Calculated properties

We ran hybrid DFT (HSE06) on La₃Mg₂O₉Ta (space group P2₁/c) and found that its calculated band gap is 5.38 eV. Measurements on LaMg0.6667Ta0.3333O3 (alloy, perovskite) find an optical gap of 4.6 eV (powder, diffuse reflectance).
We ran r2SCANh on Zn2GaO2N (space group Cmc21) and found that its calculated band gap is 2.40 eV.
When CaO (space group F-43m) is calculated with GW (G0W0@r2SCAN), the calculated band gap is 5.39 eV. When CaO (rocksalt, Fm-3m) is measured, the band gap is 6.9 eV.
We ran PBE0 on K3ScSi2O7 (space group P63/mmc) and found that its calculated band gap is 6.00 eV.
When Li2BeSiS4 (space group I-4) is calculated with TASK, the calculated band gap is 4.67 eV.
We ran r2SCANh on chalcopyrite As₂BeSn and found that its calculated band gap is 1.45 eV.
When magnesium indium sulfide (space group P4₁22) is calculated with HSEsol, the calculated band gap is 2.11 eV.
When In₂MgN₂ (space group R3̄m) is calculated with hybrid DFT (HSE06), the calculated band gap is 1.06 eV.
We ran hybrid DFT (HSE06) on CdBe3Se4 (space group R3m) and found that its calculated band gap is 2.48 eV.
When Cu₃K₃P₂ (space group R3̄m) is calculated with hybrid DFT (HSE06), the calculated band gap is 2.08 eV.
When double perovskite Cs2NaMoCl6 (space group Fm-3m) is calculated with hybrid DFT (HSE06), the calculated band gap is 3.62 eV.
We ran r2SCANh on HfO₆V₂ (space group C2/m) and found that its calculated band gap is 2.20 eV.